Simulation summary

Ge2STe [R3m] by DFT (r2SCAN) (remark: doubtful: it relaxed to a cell whose proportions differ from the given one's by over 8%) → softest optical mode frequency at q = 0 (negative if unstable) 56.44 cm^-1
PbZn3S2Se2 [Cmm2, no. 35] by PBEsol+D3(BJ) (remark: doubtful: it relaxed to a cell whose proportions differ from the given one's by over 8%) → softest optical mode frequency at q = 0 (negative if unstable) 37.26 cm^-1
IrNi6Ag [P4/mmm, no. 123] by SevenNet-0 (machine-learned potential) → softest optical mode frequency at q = 0 (negative if unstable) 99.74 cm^-1
PdCuZn4 [C2/m, no. 12] by DFT (PBEsol) → softest optical mode frequency at q = 0 (negative if unstable) 97.21 cm^-1
Ca3LaS4 [Cmmm] by PET-OMAD-S (machine-learned potential) → softest optical mode frequency at q = 0 (negative if unstable) 102.5 cm^-1
ZrOsCoGa [F-43m, no. 216] by DFT (PBEsol) → softest optical mode frequency at q = 0 (negative if unstable) 180.2 cm^-1
FePd4Si2 [R-3m, no. 166] by PET-OMat-S (machine-learned potential) → softest optical mode frequency at q = 0 (negative if unstable) 87.40 cm^-1
MnNi14Sn [P4/mmm, no. 123] by MACE-MPA-0 (machine-learned potential) → softest optical mode frequency at q = 0 (negative if unstable) 83.67 cm^-1
Zr3Ir [Pm-3n, no. 223] by MACE-MPA-0 (machine-learned potential) → softest optical mode frequency at q = 0 (negative if unstable) 39.66 cm^-1
Fe4Ir3Ni [I4/mmm, no. 139] by SevenNet-l3i5 (machine-learned potential) (remark: not the ground state; doubtful: it relaxed to a cell whose proportions differ from the given one's by over 8%) → softest optical mode frequency at q = 0 (negative if unstable) 59.29 cm^-1
Ti6IrCu [Pm-3, no. 200] by SevenNet-l3i5 (machine-learned potential) → softest optical mode frequency at q = 0 (negative if unstable) 108.0 cm^-1
Be2Sn2P3As [C2] by DFT (PBEsol) → softest optical mode frequency at q = 0 (negative if unstable) 90.79 cm^-1
C5H5NTe3 [P-1] by r2SCAN+D3(BJ) → softest optical mode frequency at q = 0 (negative if unstable) 28.48 cm^-1
ordered Hg0.75Zn0.25Se [Amm2, no. 38] by Stillinger-Weber (force field) → softest optical mode frequency at q = 0 (negative if unstable) 47.99 cm^-1
HfAu2 [I4/mmm, no. 139], 6 GPa by SevenNet-l3i5 (machine-learned potential) → softest optical mode frequency at q = 0 (negative if unstable) 92.81 cm^-1
Ti4CuAl [P4/mmm, no. 123] by MACE-MPA-0 (machine-learned potential) → softest optical mode frequency at q = 0 (negative if unstable) 107.3 cm^-1